DFT results

r²SCAN predicts that the extrinsic SF on (111) in BN (F-43m, No. 216) has a dilatation normal to the fault plane of 0.037 angstrom and an electron potential-energy step across the fault, towards the cation face of 0.082 eV.